Simulation summary

Within PBEsol, cubic aluminum arsenide ([111] axis strained uniaxially by +2.25%) is found to have a lattice constant a of 5.705 Å, a ρ of 3.646 g cm⁻³, a mean NN distance of 2.464 Å, a minimum first-shell coordination distance d_min of Al of 2.464 Å, a maximum first-shell bond length around aluminum of 2.490 Å and a mean ε_trans of -0.454 %. As measured, unstrained AlAs (F-43m) has a density of 3.79 g/cm³ (298 K). As measured, unstrained AlAs (zinc blende, F-43m) has a = 5.7 Å. Nb2TaC3 (space group P-3m1) was studied in PBEsol, where its lattice constant a equals 3.143 Å, its unit-cell edge length c equals 7.707 Å, its ρ equals 10.14 g cm⁻³ and its mean NN distance equals 2.217 Å. Al2PAs (space group P-4m2) (under biaxial strain of +1.5% in the (001) plane) was studied in PBEsol, where its lattice constant a equals 4.000 Å, its unit-cell edge length c equals 5.483 Å, its ρ equals 3.026 g cm⁻³, its mean NN distance equals 2.411 Å, its minimum first-shell coordination distance d_min of P equals 2.397 Å and its maximum first-shell bond length around phosphorus equals 2.397 Å. Within PBEsol, TiZrHf2N4 (space group I4/mmm) is found to have a lattice constant a of 4.459 Å, a unit-cell edge length c of 8.892 Å, a ρ of 10.37 g cm⁻³ and a mean NN distance of 2.206 Å. AlInN2 (space group R3m) (under biaxial strain of -0.5% in the (0001) plane) was studied in PBEsol, where its lattice constant a equals 3.282 Å, its unit-cell edge length c equals 16.42 Å, its ρ equals 5.526 g cm⁻³, its mean NN distance equals 1.947 Å, its minimum first-shell coordination distance d_min of Al equals 1.861 Å and its maximum first-shell bond length around aluminum equals 1.975 Å. AlGa3As4 (space group I-42m) was studied in PBEsol, where its lattice constant a equals 5.669 Å, its unit-cell edge length c equals 11.34 Å, its ρ equals 4.884 g cm⁻³ and its mean NN distance equals 2.454 Å. Within r²SCAN, lonsdaleite silicon (under biaxial strain of +1% in the (0001) plane) is found to have a lattice constant a of 3.868 Å, a unit-cell edge length c of 6.316 Å, a ρ of 2.280 g cm⁻³, a mean NN distance of 2.368 Å, a minimum first-shell coordination distance d_min of Si of 2.368 Å and a maximum first-shell bond length around silicon of 2.372 Å. As measured, unstrained Si (diamond type, Fd-3m) has a density of 2.33 g/cm³. As measured, unstrained Si (δ-Si, α-La type, P63/mmc) has a = 3.8, c = 6.28 Å (decompressed from β-Si). AlIn2P2As (space group I-4m2) was studied in PBEsol, where its lattice constant a equals 4.107 Å, its unit-cell edge length c equals 17.39 Å, its ρ equals 4.457 g cm⁻³ and its mean NN distance equals 2.484 Å. AlB2-type ZrB2 (space group P6/mmm) was studied in PBEsol, where its lattice constant a equals 3.156 Å, its unit-cell edge length c equals 3.508 Å, its ρ equals 6.191 g cm⁻³, its mean NN distance equals 2.058 Å, its minimum first-shell coordination distance d_min of B equals 1.822 Å and its maximum first-shell bond length around boron equals 1.822 Å. Measurements on ZrB2 (P6/mmm) find a = 3.167, c = 3.529 Å and a density of 6.11 g/cm³. Within PBEsol, HgCdS2 (space group P3m1) is found to have a lattice constant a of 4.149 Å, a unit-cell edge length c of 6.745 Å, a ρ of 6.228 g cm⁻³, a mean NN distance of 2.533 Å, a minimum first-shell coordination distance d_min of S of 2.527 Å and a maximum first-shell bond length around sulfur of 2.551 Å. Al2NP (space group P3m1) was studied in PBEsol, where its lattice constant a equals 3.458 Å, its unit-cell edge length c equals 5.772 Å, its ρ equals 2.749 g cm⁻³ and its mean NN distance equals 2.025 Å. Within PBEsol, B1 rubidium chloride is found to have a lattice constant a of 6.540 Å, a ρ of 2.871 g cm⁻³, a mean NN distance of 3.270 Å and an average nearest-neighbor distance around Cl (CN = 6) of 3.270 Å. Experiment gives it a = 6.54 Å and a density of 2.76 g/cm³ (cubic, 298 K). Within PBEsol, NaCl-type barium sulfide is found to have a lattice constant a of 6.343 Å, a ρ of 4.410 g cm⁻³ and a mean NN distance of 3.171 Å. When it is measured, a = 6.387 Å (rock-salt) and the density is 4200 kg/m³ (298 K). fluorite-type titanium hydride (pressurized to 1.5 GPa) was studied in r²SCAN, where its lattice constant a equals 4.395 Å, its ρ equals 3.903 g cm⁻³, its mean NN distance equals 1.903 Å, its minimum first-shell coordination distance d_min of Ti equals 1.903 Å, its maximum first-shell bond length around titanium equals 1.903 Å and its dilatation ΔV/V equals -0.992 %. Experiment gives TiH2 (CaF2 type, Fm-3m) at ambient pressure a = 4.454 Å. Experiment gives TiH2 (fcc, Fm-3m) at ambient pressure a density of 3.75 g/cm³. Within PBEsol, AlInP2 (space group P3m1) (under biaxial strain of +0.8% in the (0001) plane) is found to have a lattice constant a of 4.031 Å, a unit-cell edge length c of 6.559 Å, a ρ of 3.665 g cm⁻³, a mean NN distance of 2.419 Å, a minimum first-shell coordination distance d_min of In of 2.509 Å and a maximum first-shell bond length around indium of 2.552 Å. Within PBEsol, B2 RuTi (space group Pm-3m) (pressurized to 1.5 GPa) is found to have a lattice constant a of 3.040 Å, a ρ of 8.805 g cm⁻³, a mean NN distance of 2.633 Å, a minimum first-shell coordination distance d_min of Ti of 2.633 Å, a maximum first-shell bond length around titanium of 2.633 Å and a dilatation ΔV/V of -0.631 %. As measured, RuTi (CsCl type, Pm-3m) at ambient pressure has a = 3.06 Å.